Computed values

| Crystal | Case | Method | Remark | N 1s BE (vs. E_vac of the adsorbate-free surface, one-point calibration to experiment) [eV] | N 1s chemical shift referenced to the substrate's own N 1s line [eV] |
|---|---|---|---|---|---|
| pristine β-Si3N4(0001) | N atom (in C8H21N2Si; bonded to 2 C and Si) of reacted SiH2(NEt2)2 (split into C8H21N2Si (on N and Si) and H (on Si)), coverage 0.67 per nm² | HSE06 ΔSCF on r2SCAN+rVV10 geometries | its lab check passed, but had no case like this; the surface is metastable, as it has a lower form; other products may be lower | 404.60 | 1.95 |